At the PBE0-D3(BJ) level, the gas-phase reaction Se(NHMe)2 → SeH(NHMe) + HN=CH2 (remark: not checked against measurements) shows a ΔH‡_298K for a single step of 194.2 kJ mol⁻¹ and an activation entropy ΔS‡ at T = 298 K and p = 1 bar for a single step of 2 J/(mol K). At the r²SCAN level, Zr5Sb3S (space group P6_3/mcm) (r2SCAN-optimized geometry) shows a mean Fermi velocity v_F of 3.94 ×10⁵ m/s. At the harmonic transition-state theory on optB88-vdW//rev-vdW-DF2 level, the reaction Ni(acac)* → Ni(CH3C(O)CHC(CH2)O)* + H* on Ni/Si-terminated NiSi(111) (acac: acetylacetonate) (remark: the same calculation in rev-vdW-DF2 missed its lab check on barriers; the barrier may be far too high, as the path may not begin at the reactant's lowest pose) shows a base-10 logarithm of the forward reaction rate constant in s⁻¹ at 200 °C of 1.6, a base-10 logarithm of the forward reaction rate constant in s⁻¹ at 300 °C of 3.5, a base-10 logarithm of the forward reaction rate constant in s⁻¹ at 400 °C of 4.9 and a log10 of the reverse rate coefficient in s⁻¹ per surface site at 300 °C, for unit coverages of the reacting species of 1.8. According to PBEsol with spin–orbit coupling + Boltzmann transport, thin melt-quenched TaN film on fcc Ir(111) (layer coverage 45 nm⁻², mean over 2 configurations, surface supercell area 102 Å²) (remark: the same calculation in r2SCAN missed its lab check; a learned potential made the layer) has a diffusivity of surface scattering, 1 - p (0 if perfectly specular) of 0.760 and a slope of film resistivity versus inverse thickness per surface, thick-film limit of 4.74 μΩ cm nm. At the LC-ωPBE-D3(BJ)/SMD//B3LYP-D4 level, the aqueous cleavage of the In-O bond of In(OH)2(H2O)-OZn(OH)(H2O)2 (a cluster model of an oxide of In, Ga, Zn or Sn, such as IGZO or ITO) by F⁻ (1 M etchant, 3 more waters treated explicitly, bond from the metal to the incoming group forms first) (remark: this method missed its lab check; includes the metal's uptake of water; the metal may hold too few waters; forms with a further bridge, which can be much lower, were left out) shows a reactant-complex free energy at 25 °C, referenced to the free reactants of 7.1 kJ mol⁻¹, a ΔG_TS1 relative to the sum of the isolated reactants (In–F bond making, T = 25 °C) of 31.4 kJ mol⁻¹, a free energy at 25 °C of the intermediate with the bond unbroken and a new non-aqua ligand on the metal centre, relative to the isolated reactants of 6.0 kJ mol⁻¹, a free energy of the second transition state (In–O bond breaking) relative to the isolated reactants at 25 °C of 39.1 kJ mol⁻¹ and a product-complex free energy at 25 °C, referenced to the free reactants of 11.5 kJ mol⁻¹. At the r2SCAN on r2SCAN+rVV10 geometries level, the reaction B-O + HF → B-F + H-O of one molecule with one B-O bond in Si28B6P4O75 model of BPSG with three B and two P for every 14 Si (attack on B with 3 O ligands, at one bond of length 1.35 Å selected for a low TS, leaving O attached to 1 B and 1 Si at 155° relative to the bond) (remark: the same calculation in r2SCAN+rVV10 missed its lab check on reaction energies; the glass is a bond-switching model; other bonds change too; the molecule splits at another bond first) shows a ΔE_rxn (vs. free molecule + empty glass, negative = favourable) of -0.71 eV. According to r²SCAN, alpha-quartz silicon dioxide has a maximum phonon frequency (144-site supercell, no LO-TO splitting) of 1226 1/cm. At the scalar-relativistic r2SCAN level, a neutral Ca atom interacting with a neutral Ge atom in vacuum (lowest-energy state found, separate α and β spatial orbitals) (remark: spin-contaminated, so the true ground state's may differ) shows a number of unpaired electrons (n_α − n_β) at r = 0.25 Å of 2, a number of unpaired electrons (n_α − n_β) at r = 2.2 Å of 2 and a number of unpaired electrons (n_α − n_β) at r = 2.4 Å of 2. At the r²SCAN level, Al at a substitutional site in tantalum metal (space group Im-3m) shows a relaxation volume in a 216-site supercell of -2.2 Å³, a nearest defect atom–Ta distance of 2.88 Å and a Q_Bader(Al), defect atom of -0.06 e. At the harmonic transition-state theory on r2SCAN+rVV10//rev-vdW-DF2 level, the reaction MoH(Cp)* → MoH* + (Cp)* on Mo(321) (remark: the same calculation in rev-vdW-DF2 missed its lab check on barriers; only an estimate, as no saddle converged) shows a base-10 logarithm of the forward reaction rate constant in s⁻¹ at 200 °C of -2.4, a base-10 logarithm of the forward reaction rate constant in s⁻¹ at 300 °C of 0.3, a base-10 logarithm of the forward reaction rate constant in s⁻¹ at 400 °C of 2.2 and a log10 of the reverse rate coefficient in s⁻¹ per surface site at 300 °C, for unit coverages of the reacting species of -1.1. According to r²SCAN, an In atom (bonded to 5 O; 2.79 Å from the defect) at an O vacancy holding two H (charge +2; as one H on metal and a hydroxyl; the missing O was bonded to 1 In, 1 Ga and 1 Zn; nearest metals Zn at 1.7 Å, Ga at 2.0 Å, In at 2.8 Å, Zn at 3.3 Å and Zn at 3.3 Å) in a-In–Ga–Zn–O with cation ratio In:Ga:Zn = 5:1:6 (remark: not checked against measurements; a learned potential made the glass; without the cell's charged background, about 0.2 eV higher per unit of positive charge; with the core hole its sign may differ) has an initial-state contribution to the In 1s binding energy shift from the average over In atoms in the defect-free film of 0.39 eV and an In 1s BE shift (initial state only, same atom, defective minus pristine) of 0.04 eV. At the LAK ΔSCF on r2SCAN geometries level, an O atom (of a hydroxyl; neighbours In at 2.14 Å (which has 6 O), In at 2.15 Å (5 O); H at 0.963 Å; 0.96 Å from the defect) at interstitial H (charge -1; as a hydroxyl; nearest metals In at 2.6 Å, In at 2.6 Å, In at 2.8 Å, Zn at 3.1 Å and In at 3.2 Å) in a-In–Ga–Zn–O with cation ratio In:Ga:Zn = 2:2:1 (remark: a learned potential made the glass; metals trap two of the electrons, and in HSE06 such forms are almost never as stable as charge +1; includes a lasting rearrangement of the glass; without the cell's charged background, about 0.2 eV higher per unit of positive charge) shows an O 1s BE shift vs. mean O BE of the defect-free film of 0.86 eV. At the optB88-vdW//rev-vdW-DF2 level, the reaction MoONCl* + H* → MoON* + HCl* on Mo/N-terminated β-Mo2N(001) (remark: this method puts whole depositions too far uphill) shows an energy change of the surface reaction, each species adsorbed on its own of 2.30 eV. At the HSE06 level, a Ni-on-Mg substitution complexed with the Mg vacancy in magnesia (at the lowest point of the migration energy curve) (remark: a rival form or path lies close; not checked against measurements) shows a relaxation volume (charge state -2, electron reservoir at the VBM) of 4.1 Å³ and a ΔV_rel (q = -2, E_F = E_C) of -16.5 Å³. At the r²SCAN level, a Zn atom (bonded to 4 O at 1.97 to 2.03 Å) in low-density a-InGaZnO4 model with ρ = 4.75 g·cm⁻³ (quenched structure 4, no defects) (remark: such values missed their lab check; a learned potential made the glass; the sign means little, as η is near 1) shows a C_Q(⁶⁷Zn) of 18.8 MHz and a η (EFG) of 0.99. At the B3LYP-D4/C-PCM with no outer waters level, [Ga(C3H3NS)(H2O)5]3+ in water (octahedral, singlet, ligand bound by 1 ring N; ligand, in any protonation state: thiazole) shows a highest normal-mode frequency (harmonic) of 3784 1/cm.